Simulation summary

Sn4Pb2STe5 in P3m1, +3% uniaxial strain along [11-20], other dimensions held | DFT-LDA (remark: doubtful: the cells may differ in a second way, such as a distortion that only some of them made, so their differences needn't come from the stated change) | computed band gap 0.35 eV
monoclinic LiPO<sub>2</sub> in P2<sub>1</sub>/m | rev-vdW-DF2 | lowest optical phonon at the zone centre (negative if imaginary) 97.92 cm⁻¹
orthorhombic KCo<sub>2</sub>F<sub>5</sub> in Imma | PBE+U | volume 15.2 Å³ per atom
cubic Cd<sub>6</sub>Si<sub>2</sub>NF in Fm-3m, constrained to the Ca<sub>6</sub>Si<sub>2</sub>NF lattice | LAK | density of states within about 0.2 eV of the Fermi level 0.353 states/eV per atom